First-principles data

We ran HSE06+D3 on 1T-SnSe2 [P-3m1] (+2.25% shear strain between [11-20] and [0001]) and found that its lowest optical phonon frequency at Γ (imaginary shown as negative) is 117.8 cm-1. When Y3InO [Pm-3m] is calculated with HSE06, the lowest optical phonon frequency at Γ (imaginary shown as negative) is 113.6 cm-1. We ran PBEsol on Mg3Rh2Ir [Cmmm] and found that its lowest optical phonon frequency at Γ (imaginary shown as negative) is 44.74 cm-1, its electron-phonon coupling parameter is 0.412 and its electronic mean free path at T = 300 K is 8.669 nm. When LaNiSn2Ge [I4mm] is calculated with MACE-MPA-0 (machine-learned potential), the lowest optical phonon frequency at Γ (imaginary shown as negative) is 56.14 cm-1. When lithium metavanadate (LiVO3) [Cm] is calculated with PBEsol, the lowest optical phonon frequency at Γ (imaginary shown as negative) is 47.80 cm-1, the average high-frequency dielectric constant is 2.921 and the n_∞ (orientational average) is 1.709. We ran r²SCAN on La3SbAs2 [Immm] and found that its lowest optical phonon frequency at Γ (imaginary shown as negative) is 77.03 cm-1. We ran r²SCAN+D3(BJ) on InCl2Br [C2/m] and found that its lowest optical phonon frequency at Γ (imaginary shown as negative) is 56.59 cm-1. When MgScCu3Ag [R3m] is calculated with r²SCAN, the lowest optical phonon frequency at Γ (imaginary shown as negative) is 81.09 cm-1. We ran r²SCAN on CuTi2As3 [P-4m2] and found that its lowest optical phonon frequency at Γ (imaginary shown as negative) is 81.31 cm-1. We ran HSE06 on AlBNP [Pmm2] and found that its lowest optical phonon frequency at Γ (imaginary shown as negative) is 282.5 cm-1. We ran LDA on L21 TiCu2Al and found that its lowest optical phonon frequency at Γ (imaginary shown as negative) is 147.7 cm-1. We ran PET-OMAD-S (machine-learned potential) on Nb6C3N2 [C2/m] and found that its lowest optical phonon frequency at Γ (imaginary shown as negative) is 166.7 cm-1. We ran r²SCAN on Pd9AlIn2 [Immm] (+2.4% equibiaxial strain in (001), other strain components zero) and found that its lowest optical phonon frequency at Γ (imaginary shown as negative) is 54.97 cm-1. When LaNi2P2 [I4/mmm] is calculated with HSE06, the lowest optical phonon frequency at Γ (imaginary shown as negative) is 112.5 cm-1. We ran HISS on Mo2CuNi [Pmm2] and found that its lowest optical phonon frequency at Γ (imaginary shown as negative) is -73.00 cm-1. When MgPd2In3 [P6/mmm] is calculated with PBEsol (remark: doubtful: two programs disagree under PBEsol), the lowest optical phonon frequency at Γ (imaginary shown as negative) is -58.20 cm-1.